First-principles data

| Crystal | System | Theory | Remark | Result |
|---|---|---|---|---|
| a-Al2O3 slab with 7.2 surface OH per nm² | reaction [C3H4F3S]* + MoCl5 → Cl* + [C3H4F3S]MoCl4 at a full inhibitor layer of CF3C2H4SH (bound by CF3C2H4SH + OH* → C3H4SF3* + H2O; 2.7 per nm²), less one molecule per cell,, A = 1.11 nm² per cell | optB88-vdW//r2SCAN+rVV10 | not checked against measurements; from a constrained structure, not a true saddle; one patch of a glass that a learned potential made; the products lie above the transition state; the slab has a lower form | TS energy relative to separated reactants -1.52 eV |
| dried amorphous SiO2 surface exposing strained Si sites (free OH density 1.4 nm⁻²) | reaction [C4H9S]* + MoO2Cl2 → Cl* + [C4H9S]MoO2Cl at a full inhibitor layer of butanethiol (bound by BuSH → C4H9S* + H*; 0.7 per nm²), A = 1.45 nm² per cell | HSE06-D3(BJ)//r2SCAN+rVV10 | not checked against measurements; one patch of a glass that a learned potential made; the slab has a lower form | TS energy relative to separated reactants 0.21 eV; activation barrier relative to the adsorbed state 1.01 eV; reaction energy to the adsorbed products, relative to the separated reactants -0.77 eV; reaction energy from the separated reactants to the separated products 0.23 eV |
| clean Ru(0001) surface | reaction [C2H2N3]H* + HfCp(NMe2)3 → [C2H2N3]Hf(C5H5)(NMe2)2* + HNMe2 (HfCp(NMe2)3 = (cyclopentadienyl)tris(dimethylamido)hafnium) at a full inhibitor layer of 1,2,4-triazole (bound by triazole → C2H3N3*; 3.8 per nm²), less one molecule per cell,, A = 1.57 nm² per cell | optB88-vdW//r2SCAN+rVV10 | not checked against measurements; an unconfirmed saddle | TS energy relative to separated reactants -0.59 eV; activation barrier relative to the adsorbed state 0.71 eV |
| non-crystalline Si3N4 with 4.3 surface NH2 and 4.3 surface NH per square nanometer | reaction [C5H7O2]* + HfI4 → I* + [C5H7O2]HfI3 at a full inhibitor layer of acetylacetone (enol) (bound by Hacac + NH2* → C5H7O2* + NH3; 3.4 per nm²), less one molecule per cell,, A = 1.16 nm² per cell | r2SCAN+rVV10 | not checked against measurements; its edge-sharing tetrahedra may be unusually reactive; one patch of a glass that a learned potential made; the slab has a lower form | TS energy relative to separated reactants 0.46 eV; activation barrier relative to the adsorbed state 2.12 eV; reaction energy to the adsorbed products, relative to the separated reactants -1.35 eV; reaction energy from the separated reactants to the separated products -0.52 eV |
| clean W(110) surface | reaction Ta(NMe2)5 → Ta(NMe2)4* + NMe2* (Ta(NMe2)5 = pentakis(dimethylamido)tantalum) at a full inhibitor layer of butanethiol (bound by BuSH → C4H9* + S* + ½ H2; 2.7 per nm²), A = 1.48 nm² per cell | rev-vdW-DF2//r2SCAN+rVV10 | not checked against measurements; an unconfirmed saddle; the inhibitors move aside, over an unknown barrier | TS energy relative to separated reactants 1.24 eV; activation barrier relative to the adsorbed state 2.06 eV; ΔE_TS, inhibited minus uninhibited surface, each at its best site 3.28 eV |
| bare (100) face of TiN | reaction [CHO2]* + MoO2Cl2 → Cl* + [CHO2]MoO2Cl* at a full inhibitor layer of HCOOH (bound by HCOOH → CHO2* + ½ H2; 5.6 per nm²), A = 1.78 nm² per cell | rev-vdW-DF2//r2SCAN+rVV10 | not checked against measurements; from a constrained structure, not a true saddle; the constraint may raise the top | TS energy relative to separated reactants 0.47 eV; activation barrier relative to the adsorbed state 0.94 eV |
| a-HfO2 slab with 6.7 surface OH per nm² | reaction [C5H7O2]* + HfCp(NMe2)3 → NMe2* + [C5H7O2]Hf(C5H5)(NMe2)2* (HfCp(NMe2)3 = (cyclopentadienyl)tris(dimethylamido)hafnium) at a full inhibitor layer of acetylacetone (enol) (bound by Hacac + OH* → C5H7O2* + H2O; 3.3 per nm²), less one molecule per cell,, A = 1.19 nm² per cell | rev-vdW-DF2//r2SCAN+rVV10 | not checked against measurements; a higher saddle may lie on the way; from a constrained structure, not a true saddle; one patch of a glass that a learned potential made | TS energy relative to separated reactants 2.21 eV; activation barrier relative to the adsorbed state 2.85 eV |